First-principles data

According to r2SCAN+rVV10, trigonal MgZn₂Te₃ [P3₁, #144] has a formation energy from the elements of -0.68 eV per atom.